The hydrogen interstitial in orthorhombic Rb2Li3GaO4 in Ibam was studied in the study of a defect in DD-RSH-CAM (on r²SCAN's structures), where its depth of the hydrogen interstitial donor level below the conduction band edge, from DD-RSH-CAM equals 1.69 eV, its EA − E_VBM of the defect (DD-RSH-CAM) equals 5.81 eV and its deepest defect level from the nearest band edge (DD-RSH-CAM) equals 1.69 eV.
Within VASP (PBEsol), boron-doped silicon grown at 1200 °C with a dopant concentration of 10^19.6 cm⁻³ is found to have a base-10 logarithm of the hole concentration per cm³ of 19.60, an acceptor ionization energy EA of 0.0263 eV and a supersaturation (μ − μ_sat) of -0.221 eV.
Within r²SCAN+rVV10, Li8HgCd3Cl16 in C2/m is found to have a net magnetization of 0.0 μ_B/atom.
tetragonal ZrIr4Pt2Al3 in P4/mmm was studied in DFT-r2SCAN, where its ΔEf equals -1.0 eV atom⁻¹.
rhombohedral AcCuO2 in R-3m was studied in DFT-r2SCAN, where its V/N equals 20 Å³ per atom.
Within DFT-r2SCAN, tetragonal HfZr2Ga5Bi2 in I4/mmm is found to have a shear modulus of 54 GPa and an E-modulus of 135 GPa.
Within r²SCAN+rVV10, monoclinic Na3ScBr6 in C2 is found to have a density of 3.45 g/cm³, a signed distance to the hull of all other phases (positive above) of 13 meV/atom and a crystal binding energy relative to isolated atoms of 3.49 eV atom⁻¹.
monoclinic LuBiO4 in P2/m was studied in r²SCAN+rVV10, where its V/N equals 15 Å³ per atom.
Within DFT-PBEsol, the GaInP2/Ga4PAs3 heterostructure with a cation-first interface and +0.9% strain in Ga4PAs3 is found to have a magnitude of ε_barrier of 0.0541 %.
tetragonal RbLiSe in P4/nmm was studied in r²SCAN+rVV10, where its net magnetization equals 0.0 μ_B/atom.
−3% strained Si(111) with a mixed 2:1 CH3/Br termination was studied in our DFT code (LDA) (remark: counted from the hydrogen-terminated face), where its surface stress change equals -0.113 N/m.
Within DFT-r2SCAN, hexagonal GdIr5 in P6/mmm (remark: the magnetic order is undecided) is found to have a maximum local magnetic moment of 7.03 Bohr magnetons, a saturation magnetization of 0.77 T, an abs((N_↑ − N_↓)/(N_↑ + N_↓)) at EF of 7 % and an energy change from FM to the most stable non-FM ordering of 1 meV per magnetic atom.